SnAlPbBr7 (P3) was studied in optB86b-vdW, where its atomic volume equals 35.2 A^3/atom.
Within HSEsol, vacancy-ordered double perovskite PdCs2Br6 (Fm-3m) is found to have a heat of formation of -1.14 eV per atom.
CoBa2SbO6 (P4mm) was studied in r2SCAN, where its mass density equals 6.83 g/cm3, its energy relative to competing phases equals 26 meV atom⁻¹ and its cohesive energy E_c equals 5.03 eV per atom.
Ni2Rb2Cs5F11 (I4mm) was studied in a learned potential, harmonic, on a structure that the potential relaxed and DFT didn't, where its frequency of the softest zone-centre optic mode with a machine-learning interatomic potential (negative when imaginary) equals 18 cm^-1, its ω_max(Γ) (MLIP, no LO-TO splitting) equals 478 cm^-1, its lowest vibrational wavenumber among modes that double the unit cell (machine-learned force field, negative when imaginary) equals 9 cm^-1, its largest imaginary phonon frequency from a machine-learning potential (given as negative, 0 if none) equals 0 cm^-1, its highest phonon wavenumber calculated with a machine-learning force field equals 492 cm^-1 and its ⟨ω_ph⟩ (ML potential) equals 173 cm^-1.
Within r2SCAN, LaKO2 (Fd-3m) is found to have a heat of formation of -2.86 eV per atom.
Within r2SCAN, K4SmZn3 (P-3m1) (remark: 4f moments left out) is found to have a total magnetic moment per atom of 0.00 μB/atom.
SnMnNa2S4 (I-4) was studied in r2SCAN, where its heat of formation equals -1.03 eV per atom.
MoWCaO7 (P-1) was studied in r2SCAN, where its total magnetic moment per atom equals 0.00 μB/atom.
Within r2SCAN+U, CaCo2O4 (Pmmn) is found to have a total magnetic moment per atom of 0.00 μB/atom.
Zn4Ag2PtPd (P4/mmm) was studied in the learned potential PET-MAD, at its own relaxed structure and not DFT's, where its mean atomic volume of the MLFF-optimized structure equals 14.69 A^3/atom, its MLIP formation energy (MLIP-relaxed structures) equals -0.326 eV per atom and its machine-learned force field energy above the hull of competing phases at MLFF-optimised geometries equals 38 meV atom⁻¹.
Within PBE linear response, Monte Carlo, MnCu2O3 (Cmc21) (transition: Curie) is found to have a Curie temperature from linear response of 350 K.
Within r2SCAN, Al2CoTi (Cmcm) is found to have a mass density of 4.68 g/cm3, an energy relative to competing phases of 99 meV atom⁻¹, a cohesive energy E_c of 4.57 eV per atom and a DOS at E_F of 0.53 per eV per atom.
Cu2Li4Te3 (I4/mmm) was studied in r2SCAN+rVV10, where its atomic volume equals 20.9 A^3/atom.
MgScGe (I4/mmm) was studied in r2SCAN, where its total magnetic moment per atom equals 0.00 μB/atom.
Within PBE0, FeLiF4 (Cmmm) is found to have a calculated smallest valence-to-conduction band separation at the same k-point of 5.60 eV and a mass density of 3.47 g/cm3.
CrB-type NiHf(111) surface (non-spin-polarized) was studied in r2SCAN, where its work function equals 4.06 eV.
Within r2SCANh, RbMg2Se2Br (Imm2) is found to have a heat of formation of -1.59 eV per atom.
Within PBE, ullmannite-type PdSbS is found to have an atomic volume of 20.6 A^3/atom.
Within PBE, BaMgP2S6 (P21) is found to have a mass density of 2.81 g/cm3, an energy relative to competing phases of 62 meV atom⁻¹ and a cohesive energy E_c of 3.79 eV per atom.
Tl3InAs2 (P-1) was studied in r2SCAN+rVV10, where its mass density equals 8.42 g/cm3, its cohesive energy E_c equals 2.74 eV per atom and its DOS at E_F equals 0.04 per eV per atom.
rhombohedral AsI3 (R-3) was studied in HSE06, where its calculated smallest valence-to-conduction band separation at the same k-point equals 2.94 eV.
FeCdF4 (Cmmm) (start: HSE06) was studied in DFT (HSE06), where its E_g (HSE06 starting point for G₀W₀) equals 2.19 eV.
Within r2SCAN, PmLiO2 (P4/mmm) is found to have a heat of formation of -2.90 eV per atom.
Al2IrLaAs (I4mm) was studied in PBE, where its mass density equals 7.50 g/cm3, its energy relative to competing phases equals 154 meV atom⁻¹, its cohesive energy E_c equals 5.23 eV per atom and its DOS at E_F equals 0.34 per eV per atom.